Compound; Symmetry; Theory; Result
CdYSn2; P4/mmm; PET-MAD-S 1.6 (machine-learned potential); "elastic constant C44 26.25 GPa; Poisson's ratio (Hill average) 0.341; longitudinal speed of sound in a polycrystal 3.375 km/s; transverse speed of sound in a polycrystal 1.659 km/s; elastic Debye temperature 190.5 K"
In3Ga3As4Sb2; #156; PET-MAD-S 1.6 (machine-learned potential); "elastic constant C44 24.95 GPa; Poisson's ratio (Hill average) 0.279; Vickers hardness (empirical estimate) 4.203 GPa; longitudinal speed of sound in a polycrystal 4.066 km/s; transverse speed of sound in a polycrystal 2.252 km/s; elastic Debye temperature 247.0 K"